compound & space group & system & method & remark & result & experimental value \\
\hline
Cu2HgSiO4 & P-3m1 & - & SevenNet-l3i5 (machine-learned potential) & - & elastic stiffness coefficient c$_{44}$ 6.34 GPa & - \\
La2CuTiS6 & Fm-3m & - & r2SCAN & doubtful: it includes the strain energy of another functional's geometry & formation enthalpy -1.51 eV atom⁻¹ & - \\
CrNbSe$_2$ & P$\bar{6}$m2, No. 187 & (10$\bar{1}$0)-plane biaxial strain: +2% & MACE-MPA-0 (machine-learned potential) & not the ground state & cell volume per atom 23.0 Å^3/atom & - \\
MgSiPAs & R3m, No. 160 & (0001)-plane biaxial strain: -1.5% & PBEsol & - & cell volume per atom 21.7 Å^3/atom & - \\
Ruddlesden–Popper Zr$_2$Ba$_3$O$_7$ & - & - & SevenNet-l3i5 (machine-learned potential) & - & formation enthalpy -3.13 eV atom⁻¹ & - \\
cubic perovskite TaNaO$_3$ & - & - & GW (G₀W₀@PBE) & - & theoretical energy gap 3.58 eV & TaNaO3 (perovskite, Pnma): band gap 4.0 eV (approximate) \\
ZrSe2 & P42/nmc & - & SevenNet-0+D3(BJ) (machine-learned potential) & - & cell volume per atom 23.2 Å^3/atom & - \\
SnTiO$_4$ & Pnc2, No. 30 & - & r2SCAN & doubtful & hole eff. mass (directional harmonic avg.) 2.267 m₀ & - \\